DFT results

* Hg4ZnS2Te3 (R3m): DFT-PBEsol volume 29.4 Å³ per atom
* SrN2 (I4/mmm): PET-OMAD-S (machine-learned potential) volume 14.7 Å³ per atom
* Cs2HfBr5I (I4mm), -2% uniaxial strain along [110]: DFT-PBEsol volume 36.2 Å³ per atom
* Na2AgCuTe2 (P-6m2): DFT-r2SCAN volume 25.2 Å³ per atom
* SrMg2P2 (P-3m1): DFT-PBEsol volume 22.8 Å³ per atom
* BeO2 (Pa-3), -1% isotropic strain within the (001) plane: DFT-PBEsol volume 6.4 Å³ per atom
* Ga2BNAs2 (Cm): DFT-HSE06 volume 15.7 Å³ per atom
* InGaP2 (Cmmm), 3 GPa: DFT (LDA) volume 22.6 Å³ per atom